Relaxed structures from a DFT study of interstitial As at the Frank partial of interstitial type in Si (Fd-3m)

They can include metastable forms and reference structures, such as a clean host or a free molecule. Learned potentials proposed many of the starting structures, and made any amorphous part.

The defect in the dipole's cell (AsSi624, charge -1), relaxed in r2SCAN:
625
Lattice="20.0514 -20.3168 -0.0005 20.2121 20.3168 -0.0013 0 0 15.3992" pbc="T T T"
Si 25.354 -12.406 0.021
Si 18.647 -9.762 0.017
Si 14.115 -9.159 0.001
Si 20.895 -9.017 0.038
Si 14.136 -6.766 0.041
Si 27.886 2.813 0.008
Si 18.803 9.021 0.039
Si 25.559 9.259 0.031
Si 21.049 9.779 0.018
Si 14.342 12.387 0.025
Si 25.37 -10.067 0.061
Si 27.657 -9.547 0.107
Si 27.659 -7.171 0.128
Si 20.922 -6.667 0.079
Si 23.201 -5.985 0.101
Si 16.371 -5.897 0.066
Si 23.247 -3.608 0.141
Si 16.388 -3.517 0.118
Si 11.804 -2.805 0.12
Si 18.667 -2.738 0.129
Si 21.053 2.756 0.123
Si 23.334 3.541 0.104
Si 16.46 3.601 0.139
Si 23.332 5.932 0.068
Si 16.503 5.977 0.099
Si 9.781 6.552 0.132
Si 18.781 6.67 0.078
Si 25.528 6.896 0.091
Si 12.047 7.127 0.121
Si 12.046 9.504 0.107
Si 14.328 10.045 0.061
Si 29.941 -6.65 0.166
Si 29.965 -4.287 0.244
Si 25.532 -2.908 0.167
Si 18.721 -0.365 0.191
Si 20.997 0.38 0.19
Si 14.173 2.89 0.166
Si 9.76 4.157 0.176
Si 25.525 -0.484 0.282
Si 14.181 0.471 0.279
Si 11.919 -0.293 0.426
Si 27.782 0.259 0.445
Si 8.297 -1.329 1.471
Si 31.358 1.324 1.451
Si 6.01 -1.128 1.593
Si 33.651 1.147 1.588
Si 19.733 -19.143 1.748
Si 35.839 -1.948 1.738
Si 33.73 -1.117 1.652
Si 5.948 1.132 1.65
Si 3.836 1.957 1.736
Si 37.796 1.979 1.727
Si 22.078 18.361 1.729
Si 19.929 19.164 1.747
Si 17.551 -15.996 1.829
Si 19.747 -15.206 1.85
Si 6.384 -4.746 1.843
Si 8.505 -3.621 1.841
Si 31.168 3.634 1.801
Si 33.29 4.774 1.821
Si 22.124 16.022 1.833
Si 24.115 -16.062 1.867
Si 26.442 -13.26 1.945
Si 13.071 -13.212 1.856
Si 19.75 -12.875 1.894
Si 15.255 -12.233 1.881
Si 21.985 -12.15 1.917
Si 15.27 -9.874 1.921
Si 10.81 -9.564 1.886
Si 17.499 -9.02 1.944
Si 10.859 -7.185 1.885
Si 33.336 -4.743 1.902
Si 35.627 -4.249 1.871
Si 6.36 4.735 1.897
Si 28.835 7.224 1.874
Si 22.196 9.043 1.948
Si 28.889 9.606 1.885
Si 24.409 9.942 1.947
Si 17.707 12.154 1.919
Si 24.422 12.289 1.9
Si 19.939 12.89 1.896
Si 26.611 13.249 1.869
Si 19.934 15.221 1.853
Si 28.745 -10.459 2.035
Si 22.009 -9.815 1.96
Si 24.285 -9.193 1.986
Si 24.31 -6.83 2.022
Si 17.521 -6.658 1.987
Si 26.592 -6.218 2.049
Si 12.98 -6.026 1.969
Si 19.783 -5.885 2.007
Si 12.972 -3.59 2.034
Si 19.819 -3.52 2.049
Si 15.234 -2.735 2.049
Si 24.489 2.755 2.037
Si 19.895 3.53 2.045
Si 26.751 3.609 1.984
Si 19.921 5.896 2.008
Si 26.714 6.059 1.962
Si 13.116 6.195 2.048
Si 22.18 6.678 1.989
Si 15.394 6.82 2.022
Si 8.696 7.482 2.043
Si 15.416 9.183 1.987
Si 17.689 9.818 1.961
Si 10.967 10.403 2.046
Si 13.259 13.246 1.951
Si 31.018 -7.548 2.07
Si 26.628 -3.81 2.085
Si 22.107 -2.791 2.068
Si 22.135 -0.411 2.124
Si 17.579 0.421 2.123
Si 17.606 2.797 2.065
Si 10.796 3.152 2.135
Si 13.077 3.791 2.082
Si 28.91 -3.188 2.153
Si 15.312 -0.341 2.176
Si 24.4 0.353 2.172
Si 28.812 -0.743 2.447
Si 10.88 0.717 2.426
Si 8.825 -0.061 3.333
Si 30.858 0.073 3.337
Si 5.03 -1.91 3.54
Si 34.63 1.934 3.54
Si 32.533 -1.589 3.575
Si 2.874 -1.149 3.643
Si 36.788 1.172 3.642
Si 7.149 1.599 3.57
Si 20.747 -18.341 3.677
Si 36.833 -1.142 3.663
Si 2.835 1.161 3.661
Si 34.497 4.228 3.74
Si 18.921 18.359 3.678
Si 20.826 -16 3.77
Si 23.044 -15.265 3.794
Si 16.454 -15.23 3.759
Si 23.077 -12.952 3.839
Si 16.424 -12.908 3.801
Si 18.638 -12.102 3.822
Si 11.954 -10.229 3.811
Si 14.115 -9.162 3.849
Si 9.71 -6.529 3.799
Si 5.176 -4.196 3.755
Si 9.73 -4.141 3.786
Si 32.25 -3.878 3.821
Si 7.445 3.88 3.819
Si 29.962 4.163 3.761
Si 29.982 6.559 3.788
Si 32.117 7.722 3.786
Si 27.741 10.265 3.81
Si 21.049 12.121 3.826
Si 27.785 12.629 3.792
Si 16.619 12.956 3.843
Si 23.25 12.956 3.811
Si 16.645 15.271 3.798
Si 23.216 15.271 3.768
Si 18.858 16.016 3.774
Si 25.358 -12.399 3.869
Si 25.375 -10.057 3.908
Si 18.648 -9.761 3.865
Si 20.897 -9.014 3.887
Si 14.136 -6.77 3.889
Si 20.926 -6.663 3.928
Si 23.205 -5.977 3.95
Si 16.371 -5.899 3.915
Si 27.89 2.828 3.944
Si 23.337 5.915 3.912
Si 16.501 5.975 3.95
Si 18.778 6.669 3.928
Si 25.568 6.8 3.886
Si 18.8 9.021 3.889
Si 25.581 9.199 3.851
Si 21.045 9.779 3.867
Si 14.328 10.047 3.911
Si 14.343 12.391 3.875
Si 27.661 -9.533 3.954
Si 27.66 -7.152 3.971
Si 29.927 -6.581 3.991
Si 29.941 -4.183 4.043
Si 23.251 -3.599 3.99
Si 16.388 -3.519 3.967
Si 25.538 -2.892 4.018
Si 11.804 -2.808 3.968
Si 18.666 -2.74 3.978
Si 18.719 -0.368 4.042
Si 20.994 0.375 4.042
Si 21.047 2.749 3.974
Si 14.173 2.889 4.016
Si 23.327 3.53 3.956
Si 16.46 3.6 3.988
Si 9.759 4.156 4.026
Si 9.781 6.549 3.982
Si 12.05 7.119 3.973
Si 12.05 9.493 3.96
Si 25.526 -0.466 4.128
Si 14.181 0.47 4.129
Si 11.919 -0.295 4.275
Si 27.784 0.299 4.293
Si 8.296 -1.329 5.319
Si 31.374 1.35 5.327
Si 6.009 -1.127 5.444
Si 33.722 -1.117 5.51
Si 5.949 1.133 5.502
Si 33.663 1.147 5.453
Si 19.73 -19.141 5.597
Si 35.834 -1.945 5.589
Si 3.837 1.958 5.587
Si 37.793 1.981 5.579
Si 22.082 18.365 5.58
Si 19.935 19.166 5.596
Si 24.115 -16.061 5.716
Si 17.554 -15.994 5.677
Si 19.749 -15.204 5.698
Si 13.077 -13.204 5.708
Si 19.751 -12.874 5.742
Si 15.26 -12.23 5.731
Si 10.81 -9.564 5.734
Si 10.859 -7.185 5.732
Si 6.384 -4.748 5.685
Si 33.332 -4.737 5.749
Si 35.625 -4.247 5.719
Si 8.505 -3.622 5.686
Si 31.182 3.654 5.669
Si 6.36 4.736 5.746
Si 33.301 4.785 5.678
Si 28.841 7.224 5.726
Si 28.888 9.605 5.732
Si 24.425 12.276 5.728
Si 19.938 12.891 5.747
Si 26.611 13.247 5.707
Si 19.933 15.222 5.704
Si 22.122 16.028 5.687
Si 26.443 -13.258 5.793
Si 21.986 -12.148 5.766
Si 15.272 -9.872 5.77
Si 22.011 -9.814 5.808
Si 24.287 -9.19 5.834
Si 17.501 -9.019 5.793
Si 17.521 -6.657 5.836
Si 12.98 -6.026 5.817
Si 26.72 6.059 5.817
Si 22.183 6.673 5.832
Si 22.197 9.039 5.792
Si 15.416 9.182 5.836
Si 17.688 9.818 5.811
Si 24.415 9.923 5.759
Si 17.708 12.154 5.77
Si 13.256 13.252 5.796
Si 28.745 -10.456 5.88
Si 31.011 -7.528 5.889
Si 24.312 -6.827 5.871
Si 26.593 -6.213 5.898
Si 19.784 -5.885 5.856
Si 26.631 -3.805 5.934
Si 12.972 -3.591 5.883
Si 19.819 -3.521 5.899
Si 22.108 -2.793 5.919
Si 15.233 -2.736 5.898
Si 24.477 2.746 5.894
Si 17.604 2.796 5.916
Si 19.892 3.528 5.895
Si 26.737 3.607 5.87
Si 13.076 3.79 5.933
Si 19.922 5.893 5.854
Si 13.116 6.192 5.9
Si 15.394 6.819 5.871
Si 8.696 7.484 5.891
Si 10.963 10.417 5.88
Si 28.91 -3.164 5.999
Si 22.133 -0.415 5.975
Si 15.311 -0.342 6.027
Si 24.4 0.347 6.028
Si 17.578 0.419 5.974
Si 10.795 3.151 5.985
Si 28.812 -0.716 6.305
Si 10.88 0.717 6.275
Si 8.825 -0.063 7.183
Si 30.856 0.097 7.206
Si 5.03 -1.915 7.391
Si 32.521 -1.585 7.432
Si 7.151 1.599 7.421
Si 34.631 1.939 7.406
Si 20.746 -18.342 7.527
Si 2.875 -1.149 7.496
Si 36.841 -1.142 7.508
Si 2.835 1.161 7.511
Si 36.789 1.172 7.497
Si 18.926 18.358 7.524
Si 20.825 -16.001 7.62
Si 23.043 -15.267 7.643
Si 16.463 -15.228 7.608
Si 7.571 -7.673 7.635
Si 9.71 -6.521 7.645
Si 5.18 -4.203 7.603
Si 9.729 -4.136 7.633
Si 29.97 4.182 7.621
Si 34.507 4.234 7.594
Si 29.989 6.577 7.644
Si 32.124 7.733 7.636
Si 27.737 10.286 7.648
Si 16.642 15.272 7.647
Si 23.222 15.26 7.613
Si 18.856 16.016 7.623
Si 23.074 -12.955 7.688
Si 16.429 -12.905 7.651
Si 25.355 -12.403 7.717
Si 18.641 -12.101 7.671
Si 11.956 -10.219 7.661
Si 18.649 -9.76 7.714
Si 14.117 -9.158 7.698
Si 20.897 -9.015 7.736
Si 14.137 -6.766 7.739
Si 32.249 -3.879 7.671
Si 7.445 3.881 7.668
Si 25.548 6.851 7.711
Si 18.803 9.021 7.737
Si 25.57 9.232 7.682
Si 21.048 9.778 7.713
Si 21.052 12.12 7.673
Si 14.341 12.389 7.719
Si 23.259 12.941 7.652
Si 16.617 12.957 7.691
Si 25.372 -10.062 7.756
Si 27.658 -9.54 7.801
Si 27.657 -7.163 7.816
Si 20.924 -6.665 7.777
Si 29.928 -6.605 7.821
Si 23.204 -5.981 7.8
Si 16.371 -5.898 7.764
Si 23.249 -3.605 7.841
Si 16.387 -3.518 7.816
Si 11.804 -2.806 7.817
Si 18.666 -2.74 7.827
Si 21.044 2.749 7.824
Si 27.905 2.831 7.813
Si 23.322 3.531 7.813
Si 16.458 3.6 7.837
Si 23.334 5.921 7.762
Si 16.502 5.976 7.799
Si 9.781 6.552 7.831
Si 18.78 6.669 7.776
Si 12.047 7.128 7.819
Si 12.045 9.506 7.803
Si 14.327 10.046 7.758
Si 29.946 -4.224 7.862
Si 25.538 -2.905 7.872
Si 18.719 -0.368 7.892
Si 20.996 0.374 7.894
Si 14.172 2.888 7.867
Si 9.759 4.158 7.875
Si 25.525 -0.48 7.981
Si 14.181 0.47 7.979
Si 11.919 -0.294 8.124
Si 27.778 0.278 8.174
Si 8.297 -1.331 9.169
Si 31.361 1.359 9.213
Si 6.01 -1.129 9.293
Si 33.65 1.148 9.311
Si 19.732 -19.144 9.448
Si 35.847 -1.947 9.431
Si 33.737 -1.118 9.353
Si 5.948 1.131 9.35
Si 3.837 1.958 9.436
Si 37.795 1.978 9.434
Si 22.08 18.359 9.43
Si 19.932 19.163 9.448
Si 17.553 -15.997 9.53
Si 19.748 -15.207 9.549
Si 6.386 -4.751 9.537
Si 8.506 -3.624 9.537
Si 31.185 3.684 9.532
Si 33.311 4.793 9.529
Si 22.127 16.019 9.533
Si 24.114 -16.062 9.566
Si 26.442 -13.258 9.642
Si 13.084 -13.192 9.559
Si 19.747 -12.877 9.593
Si 15.266 -12.225 9.58
Si 21.983 -12.154 9.616
Si 15.274 -9.866 9.62
Si 10.814 -9.542 9.582
Si 17.502 -9.018 9.642
Si 10.86 -7.17 9.58
Si 33.332 -4.747 9.596
Si 35.623 -4.247 9.568
Si 26.681 3.735 9.629
Si 6.36 4.736 9.596
Si 26.699 6.147 9.632
Si 28.844 7.275 9.567
Si 22.198 9.044 9.641
Si 28.885 9.643 9.571
Si 24.418 9.923 9.613
Si 17.708 12.154 9.618
Si 24.428 12.275 9.58
Si 19.94 12.889 9.595
Si 13.257 13.244 9.642
Si 26.615 13.243 9.56
Si 19.934 15.221 9.552
Si 28.743 -10.456 9.73
Si 22.005 -9.821 9.658
Si 24.282 -9.201 9.683
Si 31.009 -7.524 9.739
Si 24.304 -6.842 9.72
Si 17.521 -6.656 9.685
Si 26.587 -6.236 9.745
Si 12.983 -6.017 9.666
Si 19.782 -5.887 9.705
Si 12.974 -3.585 9.732
Si 19.817 -3.522 9.748
Si 15.235 -2.733 9.749
Si 19.889 3.531 9.744
Si 19.922 5.896 9.704
Si 13.115 6.197 9.747
Si 22.181 6.681 9.681
Si 15.394 6.821 9.72
Si 8.696 7.484 9.74
Si 15.416 9.184 9.685
Si 17.689 9.818 9.66
Si 10.962 10.42 9.731
Si 26.631 -3.837 9.779
Si 28.931 -3.249 9.811
Si 22.105 -2.799 9.77
Si 22.138 -0.416 9.829
Si 17.58 0.422 9.824
Si 17.603 2.798 9.765
Si 24.473 2.75 9.751
Si 10.796 3.152 9.835
Si 13.076 3.793 9.782
Si 15.313 -0.34 9.876
Si 24.411 0.334 9.881
Si 28.848 -0.861 10.126
Si 10.88 0.718 10.125
Si 8.825 -0.063 11.032
Si 30.859 0.011 11.03
Si 5.031 -1.917 11.24
Si 32.544 -1.624 11.262
Si 2.875 -1.153 11.345
Si 36.781 1.17 11.346
Si 7.15 1.598 11.27
Si 34.622 1.928 11.266
Si 20.748 -18.344 11.377
Si 36.834 -1.143 11.361
Si 2.836 1.159 11.361
Si 34.503 4.224 11.446
Si 18.921 18.358 11.377
Si 20.824 -16.003 11.471
Si 23.042 -15.267 11.494
Si 16.457 -15.233 11.46
Si 23.073 -12.956 11.539
Si 16.422 -12.911 11.504
Si 18.633 -12.109 11.522
Si 11.979 -10.159 11.512
Si 14.136 -9.128 11.549
Si 9.711 -6.524 11.499
Si 5.181 -4.204 11.454
Si 9.73 -4.137 11.486
Si 32.256 -3.905 11.522
Si 7.445 3.881 11.518
Si 30.046 4.451 11.454
Si 30.045 6.762 11.494
Si 32.174 7.821 11.489
Si 25.572 9.226 11.542
Si 27.742 10.278 11.51
Si 21.052 12.12 11.524
Si 27.785 12.637 11.49
Si 23.261 12.938 11.504
Si 16.617 12.957 11.54
Si 16.643 15.272 11.497
Si 23.223 15.257 11.464
Si 18.857 16.015 11.473
Si 25.354 -12.404 11.568
Si 25.37 -10.064 11.607
Si 18.639 -9.771 11.565
Si 20.884 -9.033 11.587
Si 14.146 -6.746 11.59
Si 20.905 -6.688 11.628
Si 16.38 -5.887 11.615
Si 27.874 3.529 11.605
Si 23.332 5.931 11.61
Si 16.502 5.977 11.648
Si 18.78 6.67 11.626
Si 25.55 6.848 11.581
Si 18.803 9.022 11.587
Si 21.049 9.779 11.565
Si 14.328 10.047 11.608
Si 14.341 12.389 11.57
Si 27.657 -9.543 11.653
Si 27.656 -7.166 11.669
Si 29.928 -6.607 11.683
Si 23.178 -6.023 11.65
Si 29.951 -4.228 11.733
Si 23.21 -3.663 11.691
Si 16.393 -3.51 11.667
Si 25.484 -3 11.716
Si 11.805 -2.805 11.668
Si 18.67 -2.735 11.678
Si 18.723 -0.364 11.741
Si 20.998 0.38 11.743
Si 21.042 2.754 11.671
Si 14.172 2.891 11.716
Si 23.313 3.547 11.658
Si 16.459 3.602 11.688
Si 9.759 4.158 11.725
Si 9.78 6.552 11.681
Si 12.047 7.128 11.669
Si 12.046 9.506 11.653
Si 25.432 -0.612 11.843
Si 14.181 0.472 11.829
Si 11.919 -0.293 11.974
Si 27.733 -0.362 12.101
As 28.529 1.663 12.749
Si 8.297 -1.331 13.02
Si 31.257 1.35 12.984
Si 6.01 -1.13 13.143
Si 33.722 -1.112 13.198
Si 5.949 1.131 13.2
Si 33.591 1.149 13.15
Si 19.732 -19.145 13.297
Si 35.83 -1.944 13.286
Si 3.837 1.957 13.286
Si 37.795 1.975 13.28
Si 31.179 3.679 13.345
Si 22.081 18.358 13.279
Si 19.933 19.162 13.297
Si 24.114 -16.062 13.416
Si 17.551 -16 13.38
Si 19.745 -15.209 13.4
Si 13.085 -13.19 13.412
Si 19.745 -12.88 13.444
Si 15.265 -12.223 13.435
Si 10.816 -9.536 13.44
Si 10.863 -7.166 13.437
Si 6.386 -4.752 13.389
Si 35.626 -4.247 13.42
Si 8.506 -3.624 13.389
Si 6.36 4.735 13.446
Si 33.301 4.797 13.372
Si 28.836 7.293 13.441
Si 28.891 9.653 13.446
Si 24.428 12.271 13.435
Si 19.94 12.889 13.446
Si 26.615 13.242 13.414
Si 19.934 15.22 13.402
Si 22.127 16.018 13.384
Si 26.441 -13.259 13.493
Si 21.98 -12.157 13.467
Si 15.275 -9.864 13.472
Si 22.001 -9.825 13.509
Si 24.277 -9.21 13.537
Si 17.503 -9.016 13.495
Si 17.522 -6.653 13.537
Si 12.985 -6.014 13.519
Si 33.337 -4.752 13.452
Si 22.183 6.681 13.535
Si 22.198 9.044 13.494
Si 15.416 9.184 13.535
Si 17.689 9.818 13.51
Si 24.42 9.918 13.475
Si 17.708 12.154 13.468
Si 13.259 13.241 13.498
Si 28.744 -10.457 13.582
Si 31.012 -7.531 13.597
Si 24.297 -6.853 13.574
Si 26.578 -6.254 13.603
Si 19.784 -5.884 13.557
Si 26.611 -3.86 13.643
Si 12.975 -3.583 13.584
Si 19.821 -3.517 13.6
Si 22.109 -2.791 13.617
Si 15.236 -2.731 13.599
Si 17.605 2.799 13.616
Si 24.491 2.784 13.571
Si 19.893 3.532 13.596
Si 13.076 3.793 13.632
Si 26.673 3.846 13.602
Si 19.923 5.897 13.554
Si 13.115 6.198 13.597
Si 26.67 6.238 13.569
Si 15.394 6.821 13.571
Si 8.695 7.483 13.592
Si 10.963 10.415 13.583
Si 22.146 -0.402 13.674
Si 15.314 -0.338 13.726
Si 17.58 0.423 13.673
Si 24.417 0.364 13.73
Si 10.796 3.152 13.684
Si 28.926 -3.372 13.764
Si 10.88 0.718 13.975
Si 28.816 -1.037 14.137
Si 8.826 -0.063 14.882
Si 30.843 0.027 14.857
Si 5.03 -1.917 15.091
Si 32.535 -1.604 15.125
Si 7.15 1.599 15.12
Si 34.624 1.929 15.075
Si 20.747 -18.344 15.226
Si 2.875 -1.152 15.194
Si 36.832 -1.142 15.209
Si 2.835 1.159 15.21
Si 36.782 1.172 15.193
Si 18.919 18.358 15.226
Si 20.824 -16.003 15.321
Si 23.042 -15.268 15.344
Si 16.453 -15.232 15.309
Si 5.18 -4.204 15.305
Si 9.73 -4.135 15.338
Si 29.946 4.173 15.297
Si 34.497 4.224 15.288
Si 29.976 6.567 15.336
Si 32.114 7.728 15.336
Si 16.644 15.27 15.347
Si 23.223 15.257 15.315
Si 18.857 16.016 15.323
Si 23.073 -12.957 15.389
Si 16.426 -12.909 15.354
Si 18.638 -12.103 15.373
Si 11.954 -10.223 15.361
Si 7.572 -7.671 15.351
Si 9.711 -6.52 15.353
Si 32.252 -3.895 15.373
Si 7.446 3.881 15.368
Si 27.737 10.29 15.373
Si 21.052 12.12 15.375
Si 23.261 12.938 15.359
Si 16.617 12.956 15.391
